| compound | method | remark | energy barrier for adatom hops across the upper terrace [eV] | ledge diffusion barrier, hopping at the foot of the step [eV] | activation energy for hopping down over the step edge, starting at the upper edge [eV] | E$_{ES}$ (hopping), descent saddle relative to terrace saddle [eV] | step-edge exchange barrier for downward transport, referenced to the adatom at the upper edge [eV] | E$_{ES}$ (exchange), descent saddle relative to terrace saddle [eV] |
|---|---|---|---|---|---|---|---|---|
| single Al adatom at a close-packed step on vicinal Ir(100) | r2SCAN+rVV10 | this method missed its lab check on barriers | 1.167 | 0.800 | 1.445 | 0.365 | 1.659 | 0.580 |